DFT results

At the ωB97M-V//ωB97X-D3(BJ) level, gaseous RuHF (name: fluorohydridoruthenium) (remark: the singlet is spin-contaminated, so the true gap may differ much; a ground state's spin is unsure) shows an electronic energy difference (singlet minus quintet) of 0.45 eV.